Computed values

Within rev-vdW-DF2//r2SCAN+rVV10, the reaction Ge2H6(g) → GeH3* + GeH3* (dissociative adsorption; the two halves go to facing atoms of two dimer rows) at whichever two nearby dimer atoms give the lowest path (bare Si and bare Si) on clean strained-Si (001) surface (2×1, +1.5% in-plane strain) (2.44 nm² cell) (remark: not checked against measurements) is found to have an adsorption energy before reaction (negative if bound) of -0.49 eV and a reaction energy (from the separated reactants to the product, at the best site found) of -2.40 eV.
The etch step (*CH2)2(*O)SiF + HCl(g) → (*CH2)(*O)SiClF + *CH3 (HCl breaking the Si-C back bond; CH2 in place of two of the site's O neighbours) on SiO₂(101) (α-cristobalite) with a surface hydroxyl density of 4.9 nm⁻² in the form of single silanols (1.63 nm² cell) was studied in ωB97M-V//r2SCAN+rVV10 (remark: not checked against measurements), where its adsorption energy before reaction (negative if bound) equals -0.46 eV, its reaction energy (from the separated reactants to the product) equals -0.01 eV and its reaction energy (from the separated reactants to the product, at the best site found) equals -0.23 eV.